Simulation summary

[TASK] Nb2Mo2AlC3 [P63/mmc, No. 194]: average DOS within approximately ±0.4 eV of the Fermi level = 0.418 states/eV per atom
[vdW-DF] MgLa2Ge2 [P4/mbm]: average DOS within approximately ±0.4 eV of the Fermi level = 0.381 states/eV per atom
[HSE06+D3(BJ)] 1T'-tantalum ditelluride [C2/m, No. 12]: average DOS within approximately ±0.4 eV of the Fermi level = 0.265 states/eV per atom
[r2SCAN meta-GGA] ScSe (scandium monoselenide) [P-6m2, No. 187]: average DOS within approximately ±0.4 eV of the Fermi level = 1.009 states/eV per atom
[vdW-DF2] V4Cr4Mo [Cm, No. 8]: average DOS within approximately ±0.4 eV of the Fermi level = 0.892 states/eV per atom, formation energy referenced to the C2/m phases of V4Mo5 and V4Cr5 = 17.62 meV atom⁻¹
[HSE06 hybrid DFT] La2AgCu [Pmn21, No. 31]: average DOS within approximately ±0.4 eV of the Fermi level = 0.697 states/eV per atom
[HSE06 hybrid DFT] Mg4Ta3TiN8 [R-3m, No. 166], neutral tantalum vacancy, 32-atom cell: average DOS within approximately ±0.4 eV of the Fermi level = 0.094 states/eV per atom
[vdW-DF-cx] Hf6CrSnPb [P-6]: average DOS within approximately ±0.4 eV of the Fermi level = 0.863 states/eV per atom
[BEEF-vdW] Y3WO7 [C2221, No. 20]: average DOS within approximately ±0.4 eV of the Fermi level = 0.261 states/eV per atom
[HSE06 hybrid DFT] IrAl3 [P63/mmc, No. 194], hafnium substitutional on iridium, 12.5% Hf: average DOS within approximately ±0.4 eV of the Fermi level = 0.131 states/eV per atom
[DFT (PBEsol)] Cu4Ag4Al [Cm, No. 8]: average DOS within approximately ±0.4 eV of the Fermi level = 0.310 states/eV per atom
[DFT (PBEsol)] VTaCSi [P-3m1, No. 164], nitrogen substitutional on carbon (next to 6 V), 1 in 8: average DOS within approximately ±0.4 eV of the Fermi level = 0.479 states/eV per atom
[rev-vdW-DF2] Mg7TiH16 [Fm-3m], neutral Mg interstitial, 24-atom cell: average DOS within approximately ±0.4 eV of the Fermi level = 0.099 states/eV per atom, cell spin magnetic moment = 0.031 Bohr magnetons, maximum atom-resolved spin moment = 0.024 Bohr magnetons
[optPBE-vdW] CoRh2S4 [Fd-3m, No. 227], arsenic substitutional on sulfur, 6.25% As: average DOS within approximately ±0.4 eV of the Fermi level = 0.560 states/eV per atom
[DFT (PBEsol)] Na8Cu5O10 [Cm, No. 8], neutral sodium vacancy (site 4 of 5), 46-atom cell: average DOS within approximately ±0.4 eV of the Fermi level = 0.312 states/eV per atom, spin polarization near the Fermi level = 31.23 %, cell spin magnetic moment = 4.339 Bohr magnetons, maximum atom-resolved spin moment = 0.334 Bohr magnetons
[HSE06 hybrid DFT] NbW [P4/nmm, No. 129]: average DOS within approximately ±0.4 eV of the Fermi level = 0.575 states/eV per atom